First-principles data

rev-vdW-DF2 gives atomic Si adsorbed on Si-terminated tetragonal MoSi2(112) precovered with 12.1 O per nm² (1.24 nm² cell) (remark: this method missed its lab check on clean surfaces; the surface itself rearranges; the layer rearranges into a higher form than its reference, and a lower one may exist; the layer has a lower arrangement that the search missed; may include a further rebuilding of the surface) a ΔE_form (ref. SiH₄(g) and H₂(g)) of 1.05 eV and a change in adsorption energy relative to the clean surface (positive = weaker binding) of 1.24 eV.

r2SCAN with semicore states predicts that a Zn atom (bonded to 4 O at 1.95 to 2.10 Å) in amorphous In-Ga-Zn oxide (In:Ga:Zn = 5:1:6) (defect-free, quenched sample 2) (remark: such values missed their lab check; a learned potential made the glass) has a ⁶⁷Zn NQCC (C_Q) of -23.2 MHz.

PBE0-D3(BJ)/SMD//B3LYP-D4 predicts that H₃PO₄-induced splitting of Si(NH₂)₃-N(CH₃)SiH₃ (SiCN model cluster) at its Si–N bond under aqueous conditions (3 further explicit waters, etchant at 1 mol/L, associative path) (remark: this method missed its lab check; the change with temperature is unreliable; probably overstates the barrier, as another protonated group would leave first; ωB97M-V's Si-N barriers are far below those from measured etch rates) has a log10(k_Eyring/s⁻¹) per bond at 80 °C with 1 mol/L etchant of 6.4 and a log10(k_Eyring/s⁻¹) per bond at 160 °C with 1 mol/L etchant of 7.5.

hybrid DFT (HSE06) predicts that C on O's site next to C on O's site in α-quartz SiO2 in P3221 (charge +1, spin 1/2, about C1 symmetry, nucleus: Si with 3 O at 1.59 to 1.60 Å and 1 C at 1.88 Å, 3.08 Å from the atom with the most spin) (remark: this charge is never the stable one; the isotropic part lacks core polarization) has an isotropic hyperfine interaction with the ²⁹Si nucleus of -87.7 MHz and an A_dip(²⁹Si) (A∥ = A_iso + 2A_dip) of -7.92 MHz.

HISS gives H_O (one H on an O site) in amorphous In-Ga-Zn oxide with In:Ga:Zn = 3:1:1 (Fermi level at the conduction band minimum, against ½O2 and ½H2) (remark: a learned potential made the glass; not checked against measurements; some of its traps are shallow in r2SCAN, and may ionise in a larger cell) a standard deviation of the site-dependent formation energy for the charge state q = -1 of 0.72 eV.

ωB97M-V/C-PCM//B3LYP-D4 gives the SiON wet-etch step in which HF cleaves the Si-O bond of the model cluster Si(NHSiH₃)₂(OH)-OSiH₃ in water (3 further explicit waters, etchant at 1 mol/L, associative path) (remark: this method missed its lab check; in ωB97M-V/SMD it lies below a neighboring minimum, so is no barrier from that side) a Gibbs free energy change from the isolated reactants to the second transition state (hydrogen transfer) at 25 °C of 48.7 kJ mol⁻¹.

DFT (r2SCAN) gives an O atom (bonded to 2 In and 2 Ga; to 1 In and 2 Ga without the defect; 3.04 Å from the defect) at an O vacancy holding two H (charge +2; as one H on metal and a hydroxyl; the missing O was bonded to 2 Ga and 2 Zn; nearest metals Ga at 1.8 Å, Ga at 1.9 Å, Zn at 2.6 Å, Zn at 3.4 Å and Zn at 3.6 Å) in amorphous InGaZnO4 of low density (5.24 g/cm³) (remark: not checked against measurements; a learned potential made the glass; includes a lasting rearrangement of the glass; without the cell's charged background, about 0.2 eV higher per unit of positive charge; with the core hole its sign may differ) a ΔE_B(O 1s, initial state) with respect to the pristine-film O average of 0.40 eV and an initial-state chemical shift of the O 1s XPS binding energy from the same atom's defect-free value of 0.21 eV.

DFT (r2SCAN) gives a free-standing 0.62 nm diameter [100] nanowire of Mo in Im-3m (6 atoms per repeat) (remark: this method missed its lab check on elements' work functions) an electron work function of 3.63 eV.

ωB97X-D3(BJ) gives gaseous Ru(dmae)2 (name: bis(2-dimethylaminoethoxo)ruthenium) (remark: a ground state's spin is unsure) a Hirshfeld charge q(Ru) of 0.34 e, a Hirshfeld charge on each 2-dimethylaminoethoxo ligand of -0.17 e, a Hirshfeld N_α − N_β for the Ru atom of 1.71 and a Hirshfeld spin population on each 2-dimethylaminoethoxo ligand of 0.15.

PBEsol + Landauer transport gives interstitial C at the asymmetric 52.2° grain boundary (3 -4 0)/(2 -11 10) (Σ75) in bcc W (site ranked 122 of 135 from the most stable by a learned potential, 0.66 solute atoms per nm²) (remark: the same calculation in r2SCAN missed its lab check on pure metals' clean boundaries) a solute contribution to the specific grain boundary resistance of 0.020 fΩ m², a RA product of 1.50 fΩ m², a mean electron reflection probability for incidence from the (3 4̄ 0) grain of 56.9 %, a mean electron reflection probability for incidence from the (2 1̄1 10) grain of 57.5 % and a Landauer conductance per unit cross-sectional area of 0.3823 ×10¹⁵ S/m².

HISS gives an Au substitutional on Ga in zinc-blende GaP in No. 216 (net spin 2 μB at charge 0 and 1 μB at charge -1) (remark: the spin is unsure; such values missed their lab check) a lattice relaxation energy in charge state 0, starting from the relaxed structure of charge state -1 of 0.17 eV, a dimensionless Huang–Rhys coupling constant S for the defect relaxing in charge state 0 from its charge -1 geometry of 11, an effective vibrational quantum ħΩ at charge 0 along the generalized coordinate Q between charge states 0 and -1 of 14 meV, a lattice relaxation energy in charge state -1, starting from the relaxed structure of charge state 0 of 0.17 eV, a dimensionless Huang–Rhys coupling constant S for the defect relaxing in charge state -1 from its charge 0 geometry of 10 and an effective vibrational quantum ħΩ at charge -1 along the generalized coordinate Q between charge states 0 and -1 of 15 meV.

r2SCAN+SOC + Boltzmann transport with a constant mean free path gives C15 Pt₂La in No. 227 (r2SCAN structure) (remark: the same calculation in r2SCAN missed its lab check) a weak-field ordinary Hall coefficient at 295 K of 16.1 ×10⁻¹⁰ m³/C.

PBEsol on r2SCAN geometries predicts that an additional molybdenum atom in the amorphous W₂N matrix (relaxed from the largest voids, mean over sites) (remark: not checked against measurements; a learned potential made the glass; the glass settled further at some sites) has a solution energy relative to bulk Mo of 0.40 eV.

rev-vdW-DF2 gives the reaction CH3C(CH2)CH2* → tmm* + H* on Ru(0001) (tmm: trimethylenemethane) a stretched C-H bond length in the TS geometry (bond breaking) of 1.43 Å, a TS imaginary mode frequency with a frozen slab (absolute value) of 812 cm-1, a q_Bader(ads) at the TS of -0.33 e and a ZPE difference between transition state and initial state of -0.06 eV.

RPBE predicts that an ordered alloy with As on 1 of 8 Si sites in Si in Fd-3m (neutral Si7As cell of symmetry P-43m) has an average lattice parameter a referred to the host unit cell of 5.522 Å.

HSE06-D3(BJ)//r2SCAN+rVV10 gives the ligand transfer F* + HCl → Cl* + HF, which hands Cl to the added Zr atom (originally bonded to 6 F) on β-ZrF4(100) with one added ZrF4 unit (1.54 nm² cell) (remark: not checked against measurements) a ΔE_ads before reaction (negative if bound) of -0.54 eV, an overall reaction energy, separated reactants to separated products of 0.30 eV, an energy of the adsorbed products relative to the separated reactants, before desorption of -0.69 eV and a desorption energy of the gaseous reaction product of 1.00 eV.